Computed values

the reaction SiF2* → SiF* + F* on Mo(110) precovered with 14.3 Si per nm², 1.12 nm² cell by rev-vdW-DF2 (remark: the saddle has no imaginary mode on a rigid slab) -> F-Si bond length in the transition state (breaking bond) 2.08 angstrom, net adsorbate charge at the transition state from Bader analysis -0.49 e, change in forward activation energy on including zero-point energy -0.03 eV
the MnP-type NiSi(010) / about 5 Å of melt-quenched TiN / MnP-type NiSi(010) junction, mean of 3 small samples, listed from the bottom up, close-packed rows parallel by r²SCAN (remark: this method missed its lab check; a learned potential made the glass; the film has reacted with the leads) -> rigid-separation work at the weakest cleavage plane 3.25 J m⁻², W_sep (relaxed) at the weakest rigid cut 2.06 J m⁻²
fluorinated hexagonal wurtzite (P6_3mc) ZnO(101̄0) with 11.9 F/nm², reaction Zn* + 2 F* + 2 H2O(g) → Zn vacancy + Zn(OH)2(g) + 2 HF(g) at a top Zn atom (originally bonded to 4 F and 1 O), surface area of 1.34 nm² per cell by r²SCAN+rVV10 (remark: this method missed its lab check on which materials etch; the surface is metastable, as it has a lower form) -> overall reaction energy, normalized per atom removed 3.38 eV
CsCl-type RuAl(110) / MnP-type NiSi(010) junction, bottom layer named first, 9:4 surface-cell coincidence, residual strain ≤ 2%, close-packed rows at 9° to those of the preceding crystal by GGA-PBEsol (remark: the same calculation in r2SCAN missed its lab check; an idealized interface; a lower structure may exist) -> work of adhesion of NiSi on RuAl 4.37 J m⁻²
bare MgO(100), Si atom (in C3H9Si; bonded to 3 C, and to O of the surface) of reacted SiMe3Cl (split into C3H9Si (on O) and Cl (on Mg)), coverage 0.71 per nm² by HSE06 ΔSCF on r²SCAN+rVV10 geometries (remark: not checked against measurements; other products may be lower) -> shift of the silicon 2p3/2 binding energy from that of silicon bonded to 3 C and one Cl in trimethylsilyl chloride vapour -1.42 eV
otherwise H-terminated Si(110), band of the bend of SiH bonded to Ge and two Si (2 modes per cell) at the reacting site after the step SiH2Cl2(g) → SiH2Cl* + Cl* (at two bonded surface atoms (bare Ge and bare Ge)), in-plane cell area of 1.3 nm² by r²SCAN+rVV10 (remark: not checked against measurements; this method's intensities are noisy on Si and Ge, and weak ones by twofold or more; the product may have lower forms) -> IR intensity per cell with the field normal to the surface 1.5 km/mol
isolated slab with 5 metal-atom layers built from bulk P21/c Hf₀.₅Zr₀.₅O₂ in the (111) orientation, alternate-plane Hf/Zr ordering, 1×2 lateral supercell, bare surfaces by r²SCAN+rVV10 (remark: not checked against measurements; the k-mesh can miss a band edge) -> average ionization potential of the two surfaces 7.12 eV, depth of the conduction band minimum below the vacuum level, averaged over both faces 2.87 eV, calculated band gap (counting any surface states) 4.26 eV
Sc + Ni system (two neutral atoms in free space), spin-polarized (unrestricted), lowest state found by scalar-relativistic r²SCAN -> ⟨S^2⟩ at 0.2 Å separation 8.77, ⟨S^2⟩ at 0.25 Å separation 0.75, ⟨S^2⟩ at 0.3 Å separation 0.76, ⟨S^2⟩ at 0.35 Å separation 0.76, ⟨S^2⟩ at 0.4 Å separation 0.75, ⟨S^2⟩ at 0.45 Å separation 0.77
Si₃₆O₇₅H₆ model of amorphous SiO₂ with a 1:6 OH-to-Si ratio, one HF molecule, solute at rest in its lowest-energy site in one amorphous cell, centred 2.06 Å from the nearest atom of the solute-free host, minimum solute–host separation r(H–O) = 1.59 Å by r²SCAN+rVV10 (remark: the glass is a bond-switching model) -> molecular Bader charge -0.03 e, bond length r of the molecule 0.970 angstrom, largest shift in position of a host atom 0.36 angstrom, distortion energy of the glass matrix 0.15 eV
HF* + O* → OH* + F* on Co(0001) by r²SCAN+rVV10//rev-vdW-DF2 (remark: the same calculation in rev-vdW-DF2 missed its lab check; a lower minimum lies just before the saddle; the top lies below the separated reactants or products) -> activation barrier from reactants adsorbed at infinite separation -0.40 eV
(213̄0)-oriented 180° domain wall in GaN with the wurtzite structure, kinked IDB*, kink spacing 2½ cells, migrating by kink motion by HSE06 on r²SCAN+rVV10 geometries (remark: not checked against measurements; small changes of the gap are unreliable) -> calculated band gap (of a single domain, on the supercell's k-mesh) 3.22 eV, calculated band gap (with the walls, on the supercell's k-mesh) 3.23 eV, valence band maximum referenced to the monodomain VBM 0.02 eV, conduction band minimum relative to that of a single domain 0.03 eV
amorphous InGaZnO_x (In/Ga/Zn molar ratio 2/3/1), O vacancy (charge +1; the missing O was bonded to 1 In, 1 Ga and 1 Zn; nearest metals Ga at 1.7 Å, Zn at 2.0 Å, In at 2.1 Å, In at 3.2 Å and Zn at 3.5 Å) by HSE (remark: not checked against measurements; a learned potential made the glass) -> relative energy referenced to the average of the two adjacent charge states (if positive, not stable at any Fermi level) 0.22 eV
CCCHCHCHCO* → CCHCHCHCC* + O* on Cu(111) by harmonic transition-state theory on rev-vdW-DF2 (remark: this method missed its lab check on barriers) -> log10 kf(200 °C) in s⁻¹ -1.2, log10 kf(300 °C) in s⁻¹ 0.9, log10 kf(400 °C) in s⁻¹ 2.3, log10(k_rev/s⁻¹) at 300 °C, per site at unit coverages 5.2
α-Zr [P6₃/mmc, no. 194] by GGA-PBEsol -> a 3.185 angstrom, lattice parameter c 5.117 angstrom [lab value: a = 3.23, c = 5.14 Å (hcp, 298 K)]
C6H5NH2 adsorbed on bare Ru(0001), molecularly adsorbed at 0.99 per nm² by rev-vdW-DF2 (remark: the same calculation in r2SCAN+rVV10 missed its lab check) -> adsorption energy, defined as E(adsorbate/surface) − E(surface) − E(free adsorbate) -3.10 eV
breakup of free As(OH)₂⁺ into the OH⁺ fragment ion and its neutral partner As(OH) by ωB97M-V//ωB97X-D3(BJ) (remark: not checked against measurements) -> dissociation energy (T = 0 K) 9.06 eV
V_O near the a-HfO₂/a-In₃GaZn₂O₈ interface, 1.4 Å into the amorphous HfO2 from interface 2, total charge +1, reaction: H in the O vacancy → the vacancy + H on a nearby anion by HSE (remark: one path at one site in one model; not checked against measurements) -> ΔE‡ (forward) 1.23 eV, reverse activation energy 0.98 eV, ΔE = E_final − E_initial 0.25 eV
amorphous InGaZnO4 of low density (4.75 g/cm³), O atom (bonded to 2 In and 1 Ga; 1.81 Å from the defect) at interstitial H (charge +1; as a hydroxyl; nearest metals Ga at 2.4 Å, Ga at 2.6 Å, Zn at 2.7 Å, Zn at 2.9 Å and In at 3.2 Å) by r²SCAN (remark: such values missed their lab check; a learned potential made the glass; the sign means little, as η is near 1) -> electric quadrupole coupling constant C_Q of the O-17 nucleus 2.70 MHz, electric field gradient asymmetry parameter 0.93
Ni₂Si (111) surface [Pnma, no. 62], outer planes as cut: Ni/Si/Si/Ni2 at depths of 0.0/0.6/0.8/1.0 Å, axes: 5.0 × 3.7 × 7.0 Å by optB88-vdW//rev-vdW-DF2 (remark: not checked against measurements) -> vacuum work function 4.89 eV [lab value: Ni2Si (Pnma): work function = 4.94 eV]
MoO₂NBr bound to the (001) face of β-Mo₂N terminated by both molybdenum and nitrogen by rev-vdW-DF2 -> d_Mo–O of the adsorbed species 1.97 angstrom
gaseous CuCp(NH3)⁻, doublet, anion of: ammine(cyclopentadienyl)copper by ωB97X-D3(BJ) (remark: more diffuse functions might bind the anion more) -> Cu Hirshfeld charge -0.08 e, total Hirshfeld charge of the cyclopentadienyl group -0.74 e, Hirshfeld charge of the ammine ligand -0.18 e, Hirshfeld atomic spin population of copper 0.47, Cp spin population (Hirshfeld) 0.11, Hirshfeld spin population on the NH3 ligand 0.42
amorphous In-Ga-Zn oxide (In:Ga:Zn = 3:1:2), In atom (neighbours O at 2.09, 2.12, 2.19, 2.19, 2.25 and 2.29 Å; nearest metal Ga at 2.77 Å; 2.64 Å from the defect) at interstitial H (charge 0; as H on metal; nearest metals Zn at 1.7 Å, In at 2.6 Å, In at 2.7 Å, Zn at 3.0 Å and Ga at 3.0 Å) by r²SCAN (remark: a learned potential made the glass; the structure isn't a minimum in HSE06; this form is never the stable one in HSE06) -> Ns↑ − Ns↓ in the atom's PAW sphere -0.003 electrons, p contribution to the atom's net spin in its projector augmented-wave (PAW) sphere -0.003 electrons, d-orbital spin population in the atom's PAW sphere 0.000 electrons
gaseous ZnMe(SH)⁻, doublet, anion of: methyl(sulfanyl)zinc by ωB97X-D3(BJ) -> zero-point energy 1.168 eV, lowest harmonic vibrational wavenumber 27 cm-1, max. harmonic vib. freq. 3110 cm-1
SiH2CH3 adsorbed on Si-terminated NiSi2(111) by r²SCAN+rVV10//rev-vdW-DF2 (remark: the same calculation in rev-vdW-DF2 missed its lab check) -> formation energy E_f with respect to gaseous CH₄, SiH₄ and H₂ -0.58 eV